Simulation summary

At the PBEsol+DMFT level, HfVPtS6 (P3m1, #156) (keeping the HfNbPtS6 lattice) shows a largest lasting moment of a d shell in the paramagnet of 0.945 μB, a largest instantaneous moment of a d shell of 1.913 μB and a mass enhancement of the quasiparticles of 1.845.
According to Stillinger-Weber (force field), Hg4SSe3 (P-4m2, #115) (remark: without LO-TO splitting) has a top optical phonon of 336 cm⁻¹.
At the DFT-PBEsol level, CuSn2 (Fm-3m) shows an electron-phonon coupling constant λ of 0.460 and an electrons' mean free path at 300 K of 11.96 nm.
According to LDA (VWN), Zr2PbO2 (I4/mmm, #139) has a density of states within about 0.4 eV of the Fermi level of 0.483 states/eV per atom.
According to SevenNet-l3i5 (machine-learned potential), Nb8Sn (Fmmm, #69) has a shear modulus (Hill average) of 15.10 GPa, a Young's modulus (Hill average) of 43.97 GPa, a Poisson's ratio (Hill average) of 0.456, a longitudinal speed of sound in a polycrystal of 4.665 km/s, a transverse speed of sound in a polycrystal of 1.332 km/s and an elastic Debye temperature of 170.4 K.
According to PET-MAD-S 1.6 (machine-learned potential), Ti2WB2 (P4/mbm, #127) has a volume of 11.5 Å³ per atom.
According to MACE-MPA-0 (machine-learned potential), ZrZnGa2 (P4/mmm, #123) has a lowest optical phonon at the zone centre (negative if imaginary) of 107.6 cm⁻¹.
In experiments on unstrained BN (cubic, F-43m), the refractive index is 2.11 (at 500 nm, 298 K). In experiments on unstrained BN (hBN, P63/mmc), the exciton binding energy is 149 meV (single crystal, optical absorption and cathodoluminescence). According to G0W0+BSE, BN (Fmm2) (+4.5% shear strain between [100] and [010]) has a binding energy of the lowest direct exciton of 0.695 eV, an energy of the lowest bright exciton of 5.838 eV and a refractive index at 589 nm with excitons of 2.088.
According to DFT-PBEsol, Sn3Ge3N8 (R-3m, #166) has a shear modulus (Hill average) of 114.7 GPa, a Young's modulus (Hill average) of 288.6 GPa, an elastic constant C11 of 379.4 GPa, an elastic constant C12 of 121.9 GPa and an elastic constant C13 of 89.75 GPa.
At the PET-OMat-S+D3(BJ) (machine-learned potential) level, Ga2B2AsPSb2 (C2, #5) shows a shear modulus (Hill average) of 52.79 GPa, a Young's modulus (Hill average) of 131.1 GPa, a highest zone-centre vibration of the computed cell of 637.8 cm⁻¹, an energy of mixing from GaBPSb and GaBAsSb in the I212121 structure of -3.309 meV/atom, a Poisson's ratio (Hill average) of 0.242 and a Vickers hardness (empirical estimate) of 7.972 GPa.
At the DFT-r2SCAN level, Zn2Si2PAs3 (C2) shows a lattice constant a of 12.11 Å, a lattice constant b of 5.557 Å, a lattice constant c of 5.537 Å, a density of 4.421 g/cm³, a mean distance to the nearest neighbour of 2.328 Å and a β of the conventional cell of 116.9 °.
According to DFT-PBEsol, ZrRu2N3 (P4/mmm, #123) has a lowest optical phonon at the zone centre (negative if imaginary) of -453.4 cm⁻¹.